| compound | space group | case | method | result |
|---|---|---|---|---|
| indium monotelluride | Fm-3m, no. 225 | - | SCAN | density of states within about 0.2 eV of the Fermi level 0.467 states/eV per atom; mean Fermi velocity 9.932 10⁵ m/s |
| tungsten diarsenide | C2/m, no. 12 | - | HSE06 | density of states within about 0.2 eV of the Fermi level 0.216 states/eV per atom |
| In₄N₂PAs | P3m1, no. 156 | - | r2SCAN+SOC | density of states within about 0.2 eV of the Fermi level 0.083 states/eV per atom |
| L10 AuCu | P4/mmm, no. 123 | ε = +2% along [100], all other strain components zero | r2SCAN | density of states within about 0.2 eV of the Fermi level 0.276 states/eV per atom; mean Fermi velocity 10.17 10⁵ m/s; uniaxial stress, positive in tension 3.002 GPa |
| rock-salt cadmium oxide | - | +1.6% isotropic strain within the (001) plane | r2SCAN | density of states within about 0.2 eV of the Fermi level 0.041 states/eV per atom; energy relative to the unstrained cell 4.183 meV/atom; mean in-plane stress, positive in tension 3.088 GPa |
| dinickel boride | I4/mcm, no. 140 | under uniaxial strain of +1.2% in the [001] direction | TPSS | density of states within about 0.2 eV of the Fermi level 0.592 states/eV per atom |
| BeCdSi₂Bi₄ | I-4, no. 82 | - | r2SCAN | density of states within about 0.2 eV of the Fermi level 0.025 states/eV per atom |
| gold | - | +1.5% isotropic strain within the (111) plane | HSE06 | density of states within about 0.2 eV of the Fermi level 0.235 states/eV per atom; mean Fermi velocity 16.32 10⁵ m/s; mean in-plane stress, positive in tension 1.767 GPa |
| MoGeSi | Cmmm | - | LDA | density of states within about 0.2 eV of the Fermi level 0.134 states/eV per atom |
| HfSeTe | C2/m, no. 12 | - | optB88-vdW | density of states within about 0.2 eV of the Fermi level 0.112 states/eV per atom |
| Hf₂VMo₂ | R-3m, no. 166 | - | BLYP | density of states within about 0.2 eV of the Fermi level 1.192 states/eV per atom |
| SrMgAg₂Zn₂ | P-3m1, no. 164 | - | HISS | density of states within about 0.2 eV of the Fermi level 0.372 states/eV per atom |